Rb13Ag2P5 (space group Cmcm) | r2SCAN+rVV10 | total magnetic moment per atom: 0.0 μB/atom
Zr8GeSi7 (space group Pm) | r2SCAN | average formation energy E_f for a vacancy set: 2.29 eV
Ni7PtGa16S32 (space group C2/m) | r2SCAN+rVV10 | formation energy per atom: -0.7 eV atom⁻¹
MoF3 (space group Pm-3m) | r2SCAN+U+rVV10 | theoretical bandgap: 4.2 eV
Ba23Sr6ZnO30 (space group P1) | PBE0 | formation energy per atom: -2.6 eV atom⁻¹
Ag3TaS4 (space group I-42m) | HSE06 | theoretical E_g (direct): 2.40 eV | theoretical band gap with SOC: 2.02 eV
TlSi3As3 (space group P63/m) | r2SCAN+rVV10 | total magnetic moment per atom: 0.0 μB/atom
WC-type molybdenum monocarbide | LDA | incompressibility: 389 GPa
(011)-oriented Sr5NiPd2Zn2 surface (space group Pnma), ISPIN = 1 | r2SCAN | WF: 2.6 eV
Ti5Al7 (space group C2/m) | r2SCAN | shear modulus G: 81 GPa | Young's modulus E: 198 GPa
Ti2Au (space group I4/mmm) | r2SCAN | incompressibility: 147 GPa
Cu6SnSi2S9 (space group Cc) | r2SCAN | mean atomic volume: 18 Å3/atom
Cd2SbBr2 (space group P21) | r2SCAN | total magnetic moment per atom: 0.0 μB/atom
Zn8SnS8Cl4 (space group P-42m) | r2SCAN+rVV10 | density: 3.82 g/cm3 | energy relative to competing phases: 21 meV atom⁻¹ | cohesion energy: 3.24 eV atom⁻¹
Zn11Se10Cl2 (space group P-4m2) | r2SCAN+rVV10 | mean atomic volume: 23 Å3/atom
BaZnS2 (space group C2/c) | HSE06 | theoretical E_g (direct): 3.58 eV | theoretical band gap with SOC: 3.37 eV